DFT results

According to r²SCAN, Zn$_{2}$OS (I$\bar{4}$2d) has a Zn c-axis RMS displacement at 298 K of 0.096 angstrom, a 298 K rms displacement ⟨u_⊥c²⟩^(1/2) of zinc atoms of 0.095 angstrom, an O c-axis RMS displacement at 298 K of 0.087 angstrom, a 298 K rms displacement ⟨u_⊥c²⟩^(1/2) of oxygen atoms of 0.085 angstrom, a S c-axis RMS displacement at 298 K of 0.092 angstrom and a 298 K rms displacement ⟨u_⊥c²⟩^(1/2) of sulfur atoms of 0.087 angstrom.
At the r²SCAN level, Y$_{2}$TeO$_{6}$ (P2$_{1}$/c) shows a square root of the a-axis mean-square displacement of Y at 298 K of 0.068 angstrom, a √⟨u_b²⟩ of Y at 298 K of 0.066 angstrom, an Y c-axis RMS displacement at 298 K of 0.082 angstrom, a square root of the a-axis mean-square displacement of Te at 298 K of 0.059 angstrom, a √⟨u_b²⟩ of Te at 298 K of 0.062 angstrom and a Te c-axis RMS displacement at 298 K of 0.065 angstrom.
According to r²SCAN+U+rVV10, CrCl$_{3}$ (chromium trichloride) (C2/m) has a square root of the a-axis mean-square displacement of Cr at 298 K of 0.094 angstrom, a √⟨u_b²⟩ of Cr at 298 K of 0.094 angstrom, a Cr c-axis RMS displacement at 298 K of 0.115 angstrom, a square root of the a-axis mean-square displacement of Cl at 298 K of 0.116 angstrom, a √⟨u_b²⟩ of Cl at 298 K of 0.116 angstrom and a Cl c-axis RMS displacement at 298 K of 0.128 angstrom.
According to r²SCAN, GaNb$_{3}$(PO$_{4}$)$_{6}$ (R3) has a Ga c-axis RMS displacement at 298 K of 0.077 angstrom, a 298 K rms displacement ⟨u_⊥c²⟩^(1/2) of gallium atoms of 0.072 angstrom, a Nb c-axis RMS displacement at 298 K of 0.067 angstrom, a 298 K rms displacement ⟨u_⊥c²⟩^(1/2) of niobium atoms of 0.063 angstrom, a P c-axis RMS displacement at 298 K of 0.078 angstrom and a 298 K rms displacement ⟨u_⊥c²⟩^(1/2) of phosphorus atoms of 0.071 angstrom.
According to r²SCAN+rVV10, lanthanum magnesium arsenide (LaMg$_{3}$As$_{3}$) (R$\bar{3}$) has a La c-axis RMS displacement at 298 K of 0.085 angstrom, a 298 K rms displacement ⟨u_⊥c²⟩^(1/2) of lanthanum atoms of 0.086 angstrom, a Mg c-axis RMS displacement at 298 K of 0.102 angstrom, a 298 K rms displacement ⟨u_⊥c²⟩^(1/2) of magnesium atoms of 0.100 angstrom, an As c-axis RMS displacement at 298 K of 0.092 angstrom and a 298 K rms displacement ⟨u_⊥c²⟩^(1/2) of arsenic atoms of 0.088 angstrom.
At the r²SCAN+rVV10 level, NbSe$_{2}$Br$_{2}$ (C2/m) shows a square root of the a-axis mean-square displacement of Nb at 298 K of 0.089 angstrom, a √⟨u_b²⟩ of Nb at 298 K of 0.079 angstrom, a Nb c-axis RMS displacement at 298 K of 0.106 angstrom, a square root of the a-axis mean-square displacement of Se at 298 K of 0.112 angstrom, a √⟨u_b²⟩ of Se at 298 K of 0.109 angstrom and a Se c-axis RMS displacement at 298 K of 0.129 angstrom.
According to r²SCAN+rVV10, Ba4In2Te2Se5 (P4/mbm) has a Se c-axis RMS displacement at 298 K of 0.113 angstrom and a 298 K rms displacement ⟨u_⊥c²⟩^(1/2) of selenium atoms of 0.117 angstrom.
At the r²SCAN level, LiEuPS$_{4}$ (I4$_{1}$/acd) shows a S c-axis RMS displacement at 298 K of 0.130 angstrom and a 298 K rms displacement ⟨u_⊥c²⟩^(1/2) of sulfur atoms of 0.124 angstrom.
At the r²SCAN+U level, magnesium cobalt oxide (Mg$_{2}$Co$_{3}$O$_{8}$) (P6$_{3}$mc) shows a Mg c-axis RMS displacement at 298 K of 0.073 angstrom, a 298 K rms displacement ⟨u_⊥c²⟩^(1/2) of magnesium atoms of 0.071 angstrom, a Co c-axis RMS displacement at 298 K of 0.062 angstrom, a 298 K rms displacement ⟨u_⊥c²⟩^(1/2) of cobalt atoms of 0.052 angstrom, an O c-axis RMS displacement at 298 K of 0.075 angstrom and a 298 K rms displacement ⟨u_⊥c²⟩^(1/2) of oxygen atoms of 0.067 angstrom.
At the r²SCAN+U level, VMoO2 (Pc) shows a square root of the a-axis mean-square displacement of V at 298 K of 0.070 angstrom, a √⟨u_b²⟩ of V at 298 K of 0.063 angstrom, a V c-axis RMS displacement at 298 K of 0.061 angstrom, a square root of the a-axis mean-square displacement of Mo at 298 K of 0.068 angstrom, a √⟨u_b²⟩ of Mo at 298 K of 0.079 angstrom and a Mo c-axis RMS displacement at 298 K of 0.072 angstrom.
According to r²SCAN, KYSiS4 (P21) has a square root of the a-axis mean-square displacement of K at 298 K of 0.186 angstrom, a √⟨u_b²⟩ of K at 298 K of 0.185 angstrom, a K c-axis RMS displacement at 298 K of 0.135 angstrom, a square root of the a-axis mean-square displacement of Y at 298 K of 0.095 angstrom, a √⟨u_b²⟩ of Y at 298 K of 0.106 angstrom and an Y c-axis RMS displacement at 298 K of 0.111 angstrom.
According to r²SCAN, alpha-samarium(III) sulfide (Pnma) has a square root of the a-axis mean-square displacement of Sm at 298 K of 0.084 angstrom, a √⟨u_b²⟩ of Sm at 298 K of 0.073 angstrom, a Sm c-axis RMS displacement at 298 K of 0.084 angstrom, a square root of the a-axis mean-square displacement of S at 298 K of 0.085 angstrom, a √⟨u_b²⟩ of S at 298 K of 0.083 angstrom and a S c-axis RMS displacement at 298 K of 0.085 angstrom.
According to r²SCAN, LaHfSbO$_{6}$ (P312) has a La c-axis RMS displacement at 298 K of 0.068 angstrom, a 298 K rms displacement ⟨u_⊥c²⟩^(1/2) of lanthanum atoms of 0.086 angstrom, a Hf c-axis RMS displacement at 298 K of 0.084 angstrom, a 298 K rms displacement ⟨u_⊥c²⟩^(1/2) of hafnium atoms of 0.062 angstrom, a Sb c-axis RMS displacement at 298 K of 0.073 angstrom and a 298 K rms displacement ⟨u_⊥c²⟩^(1/2) of antimony atoms of 0.059 angstrom.
According to r²SCAN+U, CrVAsO$_{6}$ (P4$_{2}$nm) has an O c-axis RMS displacement at 298 K of 0.058 angstrom and a 298 K rms displacement ⟨u_⊥c²⟩^(1/2) of oxygen atoms of 0.066 angstrom.
According to r²SCAN+rVV10, Cs3InO3 (P21/c) has a square root of the a-axis mean-square displacement of Cs at 298 K of 0.140 angstrom, a √⟨u_b²⟩ of Cs at 298 K of 0.148 angstrom, a Cs c-axis RMS displacement at 298 K of 0.139 angstrom, a square root of the a-axis mean-square displacement of In at 298 K of 0.113 angstrom, a √⟨u_b²⟩ of In at 298 K of 0.118 angstrom and an In c-axis RMS displacement at 298 K of 0.103 angstrom.
According to r²SCAN+rVV10, BaSnP$_{2}$Se$_{8}$ (P$\bar{3}$) has a Ba c-axis RMS displacement at 298 K of 0.132 angstrom, a 298 K rms displacement ⟨u_⊥c²⟩^(1/2) of barium atoms of 0.150 angstrom, a Sn c-axis RMS displacement at 298 K of 0.108 angstrom, a 298 K rms displacement ⟨u_⊥c²⟩^(1/2) of tin atoms of 0.109 angstrom, a P c-axis RMS displacement at 298 K of 0.106 angstrom and a 298 K rms displacement ⟨u_⊥c²⟩^(1/2) of phosphorus atoms of 0.096 angstrom.